{"compound": "orthorhombic Mg5BaSi3", "space_group": "Cmcm", "system": "p-type carriers", "method": "r2SCAN+SOC", "remark": "The undoped crystal's own electrons and holes change the coefficient by 10 μV/K or more up to 10¹⁹ per cm³ at 300 K, up to 10²⁰ at 600 K and up to 10²⁰ at 900 K, and the second set's often at heavier doping and lower temperature too. Those values, of which some even have their sign reversed, hang on the overlap, and on giving electrons and holes the same relaxation time. r2SCAN can close a real gap. HSE06 gives these bands a gap of 0.07 eV", "Seebeck coefficient α for a doping density of 1e+18/cm³ at room temperature [μV K⁻¹]": 12, "Seebeck coefficient α for a doping density of 1e+19/cm³ at room temperature [μV K⁻¹]": 47, "Seebeck coefficient α for a doping density of 1e+20/cm³ at room temperature [μV K⁻¹]": 101, "Seebeck coefficient α for a doping density of 1e+21/cm³ at room temperature [μV K⁻¹]": 31}
{"compound": "orthorhombic ErSeI", "space_group": "Pmmn", "system": "p-type carriers", "method": "DFT-HSE06", "Seebeck coefficient α for a doping density of 1e+18/cm³ at 600 K [μV K⁻¹]": 658, "Seebeck coefficient α for a doping density of 1e+19/cm³ at 600 K [μV K⁻¹]": 461, "Seebeck coefficient α for a doping density of 1e+20/cm³ at 600 K [μV K⁻¹]": 270, "Seebeck coefficient α for a doping density of 1e+21/cm³ at 600 K [μV K⁻¹]": 110}
{"compound": "rhombohedral ZnSe", "space_group": "R3m", "method": "DFT-r2SCAN", "electron Fröhlich parameter αe": 0.381, "Eb (electron polaron) [meV]": 12, "polaron-renormalized electron effective mass [m_0]": 0.14, "Fröhlich polaron coupling constant for holes": 0.880, "hole polaron binding energy [meV]": 27, "polaron effective mass mp* (holes) [m_0]": 0.95}
{"compound": "trigonal Mo2WSe6", "space_group": "P3m1", "method": "r2SCAN+rVV10", "remark": "without LO-TO splitting", "highest Γ-point phonon frequency [cm⁻¹]": 355}